Calculations on Cl diffusion along the coincidence interface of Mo(110) with Si-terminated 3C-SiC(111) (6:5 coincidence cell, rotation angle 19.5°, SiC strained by 2.3% and 0.2%) with RPBE (remark: the same calculation in r2SCAN missed its lab check; an idealized interface) yield a relative energy of substitutional Cl, referenced to the most stable Cl state there of 0.00 eV, a substitutional chlorine–molybdenum vacancy pair energy relative to the most stable chlorine state there of 0.44 eV and an energy of interstitial or interstitialcy Cl above the most favourable Cl configuration there of 0.89 eV.